Calculated properties

amorphous InGaZnO4 (a-InGaZnO4), Ga atom (bonded to 5 O; 2.80 Å from the defect) at an O vacancy (charge +2; the missing O was bonded to 2 In, 1 Ga and 1 Zn; nearest metals In at 2.3 Å, Zn at 2.4 Å, In at 2.5 Å, Ga at 2.8 Å and Zn at 3.3 Å); r2SCAN (remark: not checked against measurements; a learned potential made the glass; without the cell's charged background, about 0.2 eV higher per unit of positive charge; with the core hole its sign may differ); initial-state contribution to the Ga 1s binding energy shift from the average over Ga atoms in the defect-free film 0.31 eV; initial-state gallium 1s core-electron binding energy minus that of the same atom without the defect -0.10 eV